Simulation summary

formula  space group  case  functional  remark  m$_{h}$* (harmonic average over directions) [m₀]
Sr2AlNbO6  Fm-3m  +3% biaxial strain in the (001) plane  r²SCAN  doubtful  1.225